First-principles data

formula & system & functional & remark & mean initial-state chemical shift in O 1s binding energy with respect to the same sites in the defect-free host [eV] \\
\hline
amorphous InGaZnO4 cooled from the melt at 270 K/ps & 11 non-hydroxyl O atoms (those within 4 Å of the defect) at interstitial H (charge -1; as a hydroxyl; nearest metals Ga at 2.4 Å, In at 2.5 Å, Zn at 2.5 Å, In at 2.8 Å and In at 2.8 Å) & DFT-r2SCAN & not checked against measurements; a learned potential made the glass; metals trap two of the electrons, and in HSE06 such forms are almost never as stable as charge +1; includes a lasting rearrangement of the glass; without the cell's charged background, about 0.2 eV higher per unit of positive charge & -0.22 \\